{"formula": "InGaAl2N4", "sg": "Cm", "case": "uniaxially strained by +1.5% along [001]", "xc": "PBE+D4", "calculated band gap [eV]": 1.58}